Calculated properties

C_O with added H near the a-HfO$_2$/a-InGa$_3$Zn$_2$O$_8$ interface, z = 1.9 Å into amorphous InGa$_3$Zn$_2$O$_8$, with z = 0 at interface 1 by HISS (remark: one site in one model; a metastable level in HSE06; the same calculation in HSE06 missed its lab check) => E$_t$ − E$_v$ (0/-1), a-InGa$_3$Zn$_2$O$_8$ 2.70 eV
Mo_Al near the a-Al$_2$O$_3$/a-InGa$_3$Zn$_2$O$_8$ interface, a-InGa$_3$Zn$_2$O$_8$ side, 0.0 Å from interface 1, site with 5 O nearest neighbors by r²SCAN (remark: one site in one model; the glass itself may hold the carrier) => E$_t$ − E$_v$ (+3/+2), a-InGa$_3$Zn$_2$O$_8$ 0.63 eV, E$_t$ − E$_v$ (+2/+1), a-InGa$_3$Zn$_2$O$_8$ 1.71 eV